Simulation summary

Compound; Space group; Case; Method; Remark; Result; observed
tetragonal lithium indium oxide; -; -; DD-r2SCANH with spin-orbit coupling; -; offset of the lowest direct gap above the band gap computed with DD-r²SCANH 0.72 eV; -
ordered W0.5Mo0.5Re; Fm-3m; -; LDA; -; calculated VBM–CBM gap 0.0 eV; -
weberite-type La3TaO7; -; -; r2SCAN; -; bulk elastic modulus 131 GPa; -
BeSi4O9; Cc; -; HSE06; -; calculated VBM–CBM gap 7.4 eV; -
Zr4TiGe3; I4/mcm; -; r2SCAN; -; "density 6.96 g/cm^3; signed distance to the hull of all other phases (positive above) 43 meV/atom; cohesive energy 5.71 eV per atom; electronic DOS g(EF) 0.50 per eV per atom"; -
MgTaCoZn; F-43m; -; r2SCAN; -; cell volume per atom 14 Å3/atom; -
Ni7V16O48; P-1; -; r2SCAN+U; -; E_f -2.1 eV per atom; -
Zn13Ga2O16; R-3m; -; r2SCAN; -; cell volume per atom 10 Å3/atom; -
CaCrTeO6; P-31c; neutral Te vacancy, Te-rich; r2SCAN; -; ΔEf 4.8 eV; -
NbGaAl(001) surface; Imm2; -; r2SCAN; -; surface energy 1.2 J m-2; -
In5N4; R-3m; -; r2SCAN+rVV10; -; cell volume per atom 17 Å3/atom; -
Y5TaN6; C2/m; -; r2SCAN, harmonic; -; "r2SCAN wavenumber of the lowest Γ-point optical phonon (negative when imaginary) 114 cm^-1; ω_max(Γ) (r2SCAN, no LO-TO splitting) 574 cm^-1; r2SCAN frequency of the softest cell-doubling mode (imaginary shown as negative) 81 cm^-1; r2SCAN imaginary soft-mode frequency (most negative value, 0 if none) 0 cm^-1; highest phonon frequency calculated with r2SCAN 574 cm^-1; average phonon frequency (r2SCAN) 308 cm^-1"; -
CsCuTeS7; C2; -; r2SCAN+rVV10; -; calculated VBM–CBM gap 1.1 eV; -
K2Ba9Sn3O4(010) surface; Cmmm; -; r2SCAN; -; r2SCAN molecular adsorption energy of NH3 -0.67 eV; -
Se16O31; C2; -; G0W0 with the Bethe-Salpeter equation (from r2SCAN); -; "calculated optical bandgap at the G0W0/BSE level 3.09 eV; calculated exciton binding energy included in the optical gap 0.49 eV"; -
PrTh3Al8; Pmmn; -; r2SCAN; -; "shear modulus 55 GPa; modulus of elasticity 136 GPa"; -
Nb11VSi11B; Imm2; -; r2SCAN; the magnetic order is undecided; "largest atom-resolved magnetic moment 0.29 Bohr magnetons; magnetisation μ0M 0.01 T; abs((N_↑ − N_↓)/(N_↑ + N_↓)) at EF 6 %; E(lowest non-FM order) − E(FM) -1 meV per magnetic atom"; -
Sr32Ge8N31Cl; P1; -; r2SCANh; -; magnetic moment per atom 0.0 μB per atom; -
TiNbFe2CoSi; Cmc2_1; -; r2SCAN; -; E_f -0.4 eV per atom; -
lonsdaleite silicon; -; -; r2SCAN; -; bulk elastic modulus 97 GPa; Si (diamond, Fd-3m): bulk modulus = 97.88 GPa
ScTiN2; P4/nmm; -; r2SCAN; -; cell volume per atom 10 Å3/atom; -
CsMo3Se3; P63/m; (11-20) surface; r2SCAN+rVV10; -; WF 3.6 eV; -
magnesium germanium nitride (MgGeN2); I-42d; -; r2SCAN; -; bulk elastic modulus 164 GPa; -
MnAlI3; R-3; -; r2SCAN+U+rVV10; -; "shear modulus 7 GPa; modulus of elasticity 19 GPa"; -
Ti2Fe2CoGa(11-20) surface; P-3m1; -; learned potential, on a structure that it relaxed and DFT didn't; -; ML-potential ΔE_ads(CO) on the ML-relaxed, not DFT-relaxed, structure -2.09 eV; -
Y3Pa3Ge2Si9; Imm2; -; r2SCAN; -; E_f -0.6 eV per atom; -
MgHgCd2Se4; I-42m; -; r2SCAN+rVV10; -; "density 5.70 g/cm^3; signed distance to the hull of all other phases (positive above) 18 meV/atom; cohesive energy 2.78 eV per atom"; -
Mg4Zn4P12ON24; R3m; -; r2SCAN+rVV10; -; "density 3.46 g/cm^3; signed distance to the hull of all other phases (positive above) 38 meV/atom; cohesive energy 4.71 eV per atom"; -
Si15O8N14; Cmc2_1; neutral N vacancy defect; r2SCAN; -; vacancy-induced change in total magnetic moment 1 Bohr magnetons; -
Mo3(OH)I5; C2/c; -; r2SCAN; -; cell volume per atom 31 Å3/atom; -
Lu2ScAlO6; P2_1/c; -; HSE06; -; "calculated minimum direct band gap 6.67 eV; density 7.89 g/cm^3; signed distance to the hull of all other phases (positive above) 48 meV/atom"; -
Al3VO6; R-3; (0001) surface; r2SCAN+U; -; valence band maximum below the vacuum level 4.7 eV; -